tetragonal Zn5O4 in #82 | r2SCAN+rVV10 | atomic volume: 11.6 Å³/atom
C15 ScNi2, (100) surface plane, spin polarization neglected | r2SCAN | electron work function: 3.69 eV
triclinic AlNbIrTe5 in #1 | r2SCAN+rVV10 | atomic volume: 28.6 Å³/atom
hexagonal CsLiMgH4 in #173 | r2SCAN | density ρ: 2.13 g/cm3 | ΔE vs. competing phases: 46 meV atom⁻¹ | cohesive energy of the solid: 2.23 eV per atom
MgSn3As2Br2 in R-3m | r2SCAN+rVV10 | magnetic moment: 0.00 Bohr magnetons per atom
orthorhombic CrGe2O6 in #43 | r2SCAN+U | spin polarisation of the current along its most favourable direction: 0.00 % | maximum altermagnetic splitting ΔE_max: 0.00 eV | average altermagnetic spin splitting: 0.000 eV | energy of the lowest non-altermagnetic order relative to the lowest altermagnetic order: 0.0 meV per magnetic atom
tetragonal SrAcFeReO6 in #123 | r2SCAN+U | density ρ: 8.50 g/cm3 | ΔE vs. competing phases: 71 meV atom⁻¹
monoclinic Ca3Ti2O6 in #12 | r2SCAN+U | atomic volume: 12.8 Å³/atom